Task: estimate the HSE06 result for MoOBr3Cl [P1].
Answer: calculated energy band gap 1.3 eV

Task: estimate the HSE06 result for Rh substituting for Ta in Ta2O5 [Cmmm] (1 in 12) (remark: doubtful: it includes the strain energy of another functional's geometry).
Answer: substitution energy 9.6 eV

Q: What does HSEsol give for a (001) slab of GaNiYb [#62] (14.7 Å thick layer) (remark: doubtful: it includes the strain energy of another functional's geometry)?
A: The surface energy per unit area is 1.2 J m-2.

Task: estimate the r²SCAN+rVV10 result for a neutral V(Ca) center in Ca2Ir3Si [#166] (24-atom supercell).
Answer: electronic density of states near the Fermi level (within about 0.4 eV) 0.697 states/eV per atom

Task: estimate the r2SCAN result for a neutral V(Nb) center (5-fold site) in BaNb5O8 [#83] (28-atom supercell).
Answer: mean radial displacement of the defect's first coordination shell (positive outward) 0.108 Å and greatest distance moved by any host atom 0.218 Å

Task: estimate the rMS-RPBEl result for SrCa2Zn9 [C2/m].
Answer: electronic density of states near the Fermi level (within about 0.4 eV) 0.409 states/eV per atom

Task: estimate the r2SCAN result for the (010) surface of LaRh2Zn5 [Immm] (3.7 Å film).
Answer: average nearest-neighbor distance ⟨dNN⟩ 2.581 Å, slab thickness between the outermost nuclei 2.541 Å and shortest interatomic distance d_min 2.521 Å

Task: estimate the revTPSS result for a neutral Se(Sn) center (next to 6 Se) in ordered HfSnS1.5Se2.5 [#156] (supercell size: 36 atoms, reference: pure elements) (remark: doubtful: it includes the strain energy of another functional's geometry).
Answer: E_form 1.7 eV